AlCV2 [No. 194], vacancy-assisted hafnium migration, replacing aluminum, with an aluminum-site vacancy as its partner by r2SCAN meta-GGA → Hf magnetic moment at the saddle point 0 μB, defect relaxation volume in the saddle-point configuration 5.4 Å³, minimum Hf-V distance at the transition state 2.52 Å, minimum Hf-Al distance at the transition state 2.63 Å
Si3Ti5 [No. 193], vacancy-assisted hafnium migration, replacing titanium, with a titanium-site vacancy as its partner by r2SCAN meta-GGA (remark: a structure wasn't relaxed in its final electronic state) → m_Hf, lowest-energy state 0 μB, defect relaxation volume in the ground state -1.5 Å³, shortest Hf-Si distance in the lowest-energy state 2.62 Å, shortest Hf-Ti distance in the lowest-energy state 3.15 Å